First-principles data

crystal; space group; method; result
Sn2GeSi; P-3m1; GGA-PBEsol; "elastic modulus C33 115.7 GPa; elastic modulus C44 23.21 GPa; Hill-averaged Poisson ratio 0.316; empirical-model Hv 3.311 GPa; longitudinal acoustic velocity (polycrystalline average) 4.004 km s⁻¹; S-wave velocity of the polycrystalline material 2.076 km s⁻¹"
Pd4Pt4In; I4/mmm; r²SCAN; "elastic modulus C33 257.9 GPa; elastic modulus C44 89.57 GPa; enthalpy of mixing ΔH_mix from the I4/mmm end members Pt8In and Pd8In -30.52 meV/atom; Hill-averaged Poisson ratio 0.370; longitudinal acoustic velocity (polycrystalline average) 4.291 km s⁻¹; S-wave velocity of the polycrystalline material 1.949 km s⁻¹"
ZrTaSe2Te2; P-3m1, trigonal; rVV10; "elastic modulus C33 49.38 GPa; elastic modulus C44 14.93 GPa; Hill-averaged Poisson ratio 0.230"
strontium zinc silicide SrZnSi; P-6m2, hexagonal; r²SCAN; "elastic modulus C33 96.95 GPa; elastic modulus C44 31.93 GPa; Hill-averaged Poisson ratio 0.202; longitudinal acoustic velocity (polycrystalline average) 5.115 km s⁻¹; S-wave velocity of the polycrystalline material 3.127 km s⁻¹; θ_D from elastic constants 356.6 K"